Simulation summary

SrPdCd<sub>4</sub> (P-6m2, No. 187) | PET-OMat-S (machine-learned potential) | lowest optical phonon at the zone centre (negative if imaginary): 38.40 cm⁻¹
ZnAlAsS (R3m, No. 160), at the lattice parameters of ZnAlPS | r²SCAN | mean distance to the nearest neighbour: 2.315 Å | mean distance from the As site to its 4 nearest neighbours: 2.367 Å
CrB-type ScSi (Cmcm), -1% uniaxial strain along [010] | WC | density of states within about 0.2 eV of the Fermi level: 0.533 states/eV per atom | mean Fermi velocity: 4.206 10⁵ m/s
B<sub>4</sub>PAsSb<sub>2</sub> (R3m, No. 160), -0.5% uniaxial deformation along [11-20] | HSE06 | lowest optical phonon at the zone centre (negative if imaginary): 84.01 cm⁻¹
BeMn<sub>2</sub>O<sub>8</sub> (P-3m1, No. 164) | HSE06+D3 | calculated smallest direct gap: 2.628 eV
K3ClBr2 (P-3m1), at 0.5 GPa | r²SCAN+D4 | volume: 33.1 Å³/atom
Al5Bi3Se3 (Pmm2) | r²SCAN | mean electron mass: 0.10 m_e
BaCaGe<sub>4</sub>S<sub>10</sub> (P1, No. 1) | PBEsol | bulk modulus: 41 GPa
AgMnInTe3 (P1), +3% biaxial strain in the (100) plane | PBEsol | net moment: 0.00 μB/atom
HfCuGa2 (P4/mmm) | PET-OMAD-S (machine-learned potential) | elastic constant C44: 69.19 GPa | Poisson's ratio (Hill average): 0.279 | longitudinal speed of sound in a polycrystal: 4.405 km/s | transverse speed of sound in a polycrystal: 2.441 km/s | elastic Debye temperature: 325.5 K
nickel(IV) oxide (NiO<sub>2</sub>) (P6<sub>3</sub>mc, No. 186), +1.5% equibiaxial strain in (0001) | optB86b-vdW+U | calculated smallest direct gap: 1.325 eV
Ag<sub>4</sub>Br<sub>2</sub>I<sub>5</sub>Cl (Cm, No. 8) | PBEsol+D3(BJ) (remark: doubtful: it includes the strain energy of another functional's geometry) | energy of mixing from Ag2BrCl3 and Ag2BrI3 in the Pm structure: -0.065 meV/atom
Au<sub>4</sub>S<sub>4</sub>IBr<sub>3</sub> (P1, No. 1) | optB86b-vdW | mean electron mass: 0.52 m_e
VWTaRu (F-43m, No. 216) | LDA | energy of formation: -0.06 eV/atom
nickel metasilicate (NiSiO<sub>3</sub>) (R-3, No. 148), at the lattice parameters of NiGeO<sub>3</sub> | PBEsol+DMFT | largest lasting moment of a d shell in the paramagnet: 1.906 μB | largest instantaneous moment of a d shell: 1.930 μB
Ga<sub>3</sub>NP<sub>2</sub> (Imm2, No. 44) | r²SCAN (remark: without LO-TO splitting) | top optical phonon: 589 cm-1
WTiSiGe<sub>3</sub> (Cm, No. 8) | LAK (remark: doubtful: it includes the strain energy of another functional's geometry) | energy of formation: -0.01 eV/atom
Al<sub>4</sub>NP<sub>2</sub>As (P-4m2, No. 115) | r²SCAN | mean electron mass: 0.24 m_e
YZnGa (P6<sub>3</sub>mc, No. 186) | HSE12 | calculated band gap: 0.00 eV
Rb<sub>2</sub>SnH<sub>6</sub> (P-3m1, No. 164), at the lattice parameters of K<sub>2</sub>SnH<sub>6</sub> | PBEsol | lowest optical phonon at the zone centre (negative if imaginary): 88.02 cm⁻¹
PtZr2S3Se3 (P3m1) | DD-r²SCANH | calculated band gap: 0.97 eV
MnFeAgAl<sub>3</sub> (I4/mmm, No. 139) | PET-OMat-S (machine-learned potential) | lowest optical phonon at the zone centre (negative if imaginary): 38.65 cm⁻¹
Pb<sub>5</sub>S<sub>4</sub>Se (C2/m, No. 12) | PBEsol | lowest optical phonon at the zone centre (negative if imaginary): 41.76 cm⁻¹
NiAuAgIn (I-4m2, No. 119) | AM05 | energy of formation: -0.06 eV/atom